Calculated properties

monoclinic Cu<sub>9</sub>Ti [C2/m]
functional: r²SCAN
mean bond length at the Cu site for 12-fold coordination: 2.564 Å

BaAg2GeS4 [I222], (001) surface, 11.9 Å film
functional: LDA
ionization energy: 5.34 eV

hexagonal Au<sub>2</sub>Sr<sub>2</sub>PAs [P-6m2], neutral lithium in an interstitial position, 24-atom host supercell
functional: r²SCAN
largest displacement of a host atom: 0.278 Å

monoclinic HfIn<sub>2</sub>Se<sub>3</sub> [P2<sub>1</sub>/m]
functional: N12
remark: doubtful: it includes the strain energy of another functional's geometry
E<sub>f</sub>: -0.67 eV/atom

rhombohedral Zn<sub>4</sub>Mg<sub>3</sub>Se<sub>7</sub> [R3m]
functional: r²SCAN
E<sub>f</sub>: -1.10 eV/atom

(100) tetragonal PdPtCo<sub>2</sub> surface [P4/nmm], 5.3 Å slab
functional: r²SCAN
calculated band-gap energy: 0.00 eV

orthorhombic TiMo<sub>4</sub>TaNb<sub>6</sub> [Immm]
functional: MACE-MPA-0 (machine-learned potential)
V/N: 17.1 Å³/atom

tetragonal RhPt<sub>2</sub>CeB [P4/mmm]
functional: r²SCAN
total magnetic moment per atom: 0.15 Bohr magnetons per atom

monoclinic SrBaGeS<sub>4</sub> [P2<sub>1</sub>/m]
functional: M11
50th-percentile optical transition energy: 12.18 eV

orthorhombic SiCl<sub>2</sub> [Pnma]
functional: HSE06+D3(BJ)
calculated largest E<sub>g</sub> near the Fermi energy: 2.807 eV
calculated energy gap between occupied and unoccupied states: 2.807 eV

(110) monoclinic AlAu<sub>6</sub>Pd<sub>2</sub> surface [C2/m], 11.6 Å slab
functional: r²SCAN
surface energy: 1.23 J m⁻²

monoclinic BiSn<sub>5</sub>Mg<sub>6</sub> [C2/m], zinc incorporated on the tin sublattice (site 3 of 3), substitution level 1/10
functional: optB86b-vdW
remark: doubtful: it includes the strain energy of another functional's geometry
substitutional energy: 0.28 eV

Sc5Sn3 [P63/mcm], Ge substituting for Sn, 16.7% Ge
functional: r²SCAN+rVV10
N(E) within ~0.4 eV of E<sub>F</sub>: 0.646 states/eV per atom

tetragonal perovskite SnTiO3 [P4mm]
functional: TASK
50th-percentile optical transition energy: 7.375 eV

(100) tetragonal InCd<sub>2</sub>NaS<sub>4</sub> surface [I-42m], 6.0 Å slab
functional: HISS
ionization energy: 6.69 eV

(110) tetragonal Al<sub>2</sub>SiSe surface [I-42d], 10.1 Å slab
functional: HSE06
remark: doubtful: it includes the strain energy of another functional's geometry
surface energy: 0.75 J m⁻²

(110) monoclinic Mg<sub>2</sub>Si<sub>3</sub>O<sub>8</sub> surface [C2/m], 9.4 Å slab
functional: r²SCAN
conduction band minimum below the vacuum level: 2.63 eV

Rb3KZn2Ge2 [Pm], neutral H interstitial, 32-atom cell
functional: DD-r²SCANH
remark: doubtful
net spin magnetic moment per cell: 1 Bohr magnetons

tetragonal CdMgTe<sub>2</sub> [I-42d]
functional: MACE-MPA-0 (machine-learned potential)
B<sub>0</sub>: 33 GPa

rhombohedral ZrHf<sub>2</sub>Al<sub>4</sub>C<sub>6</sub> [R3m], lead incorporated on the aluminum sublattice (site 3 of 4), substitution level 1/16
functional: r²SCAN
a: 3.332 Å
unit cell dimension c: 49.42 Å
mean dopant-site bond length (CN = 4): 2.240 Å
volumetric strain based on volume per atom: 1.571 %

Ba2Lu2O5 [Ima2], neutral Ba vacancy, 36-atom cell
functional: r²SCAN
remark: doubtful
net spin magnetic moment per cell: 0.333 Bohr magnetons
largest single-site spin moment (m<sub>max</sub>): 0.146 Bohr magnetons

Sc3Ru2Al [P4/mmm], (101) surface, 12.3 Å film
functional: HLE17
calculated band-gap energy: 0.00 eV

hexagonal V<sub>2</sub>Zr<sub>3</sub>Ge<sub>3</sub> [P6<sub>3</sub>/mcm], neutral missing vanadium atom, vs. pure elements, 32 atoms/cell
functional: r²SCAN+D3(BJ)-ATM
formation energy: 2.32 eV

rhombohedral Ce<sub>2</sub>SeF<sub>4</sub> [R-3m]
functional: PBEsol
largest single-site spin moment (m<sub>max</sub>): 0.909 Bohr magnetons